Calculated properties

When CsAu₂Cl₃ (space group Cmcm, #63) is calculated with r²SCAN, the theoretical density is 5.757 g cm⁻³, the mean distance to the closest neighbouring atom is 2.672 Å, the a is 9.642 Å, the unit cell dimension b is 13.43 Å, the cell length c is 5.642 Å and the mean bond length between the Au site and its 6 nearest neighbours is 2.777 Å.

We ran r²SCAN on WNb3C2N2 (space group Pm) and found that its theoretical density is 9.775 g cm⁻³, its mean distance to the closest neighbouring atom is 2.199 Å, its a is 5.142 Å, its unit cell dimension b is 2.970 Å, its cell length c is 5.724 Å and its ∠(a, c) of the conventional cell is 90.07 °.

When Pb2ZnSSe2 (space group Cm) is calculated with PBE, the theoretical density is 6.460 g cm⁻³, the mean distance to the closest neighbouring atom is 2.568 Å, the a is 17.60 Å, the unit cell dimension b is 4.219 Å, the cell length c is 4.786 Å and the ∠(a, c) of the conventional cell is 104.3 °.

When B1 PbSe (uniaxially strained by +0.8% along [110]) is calculated with PBEsol, the theoretical density is 8.336 g cm⁻³, the mean distance to the closest neighbouring atom is 3.051 Å, the minimum first-shell coordination distance d_min of Se is 3.051 Å, the maximum distance from Se to its first-shell neighbors is 3.057 Å and the ⟨ε_⊥⟩ is -0.257 %. In the lab, unstrained PbSe (NaCl type, Fm-3m) shows a density of 8.274 g/cm³ (300 K).

We ran PBE on ZrNbO₄ (space group Pmc2₁, #26) and found that its theoretical density is 5.929 g cm⁻³, its mean distance to the closest neighbouring atom is 2.089 Å, its a is 3.330 Å, its unit cell dimension b is 5.399 Å, its cell length c is 7.732 Å and its mean bond length between the Nb site and its 7 nearest neighbours is 2.130 Å.

When InB2N2P (space group Cm) is calculated with PBEsol, the theoretical density is 3.609 g cm⁻³, the mean distance to the closest neighbouring atom is 1.572 Å, the a is 15.73 Å, the unit cell dimension b is 3.019 Å, the cell length c is 9.426 Å and the ∠(a, c) of the conventional cell is 126.5 °.

When CsSrBrCl₂ (space group P4/mmm, #123) is calculated with PBE, the theoretical density is 3.123 g cm⁻³, the mean distance to the closest neighbouring atom is 3.125 Å, the a is 5.706 Å, the cell length c is 6.064 Å and the mean bond length between the Sr site and its 6 nearest neighbours is 2.913 Å.

When Mg₄Sb₂Se (space group P4/mmm, #123) is calculated with LDA, the theoretical density is 3.891 g cm⁻³, the mean distance to the closest neighbouring atom is 2.791 Å, the a is 5.673 Å, the cell length c is 5.566 Å and the mean bond length between the Sb site and its 6 nearest neighbours is 2.819 Å.

We ran PBE on NbCr2Ta3C6 (space group P3) and found that its theoretical density is 9.958 g cm⁻³, its mean distance to the closest neighbouring atom is 2.037 Å, its a is 5.193 Å, its cell length c is 5.795 Å and its mean bond length between the Nb site and its 6 nearest neighbours is 2.183 Å.

We ran PBE+D3(BJ) on NbTiS₃Se (space group P3m1, #156) and found that its theoretical density is 4.588 g cm⁻³, its mean distance to the closest neighbouring atom is 2.467 Å, its a is 3.338 Å, its cell length c is 11.85 Å and its mean bond length between the Ti site and its 6 nearest neighbours is 2.437 Å.

When AgAuSe (space group P6₃/mmc, #194) is calculated with PBEsol, the theoretical density is 11.21 g cm⁻³, the mean distance to the closest neighbouring atom is 2.740 Å, the a is 4.468 Å, the cell length c is 6.576 Å and the mean bond length between the Ag site and its 12 nearest neighbours is 3.059 Å.

We ran PBEsol on TaCrN₂ (space group P3m1, #156) and found that its theoretical density is 9.492 g cm⁻³, its mean distance to the closest neighbouring atom is 1.910 Å, its a is 3.121 Å, its cell length c is 5.410 Å and its mean bond length between the Cr site and its 4 nearest neighbours is 1.865 Å.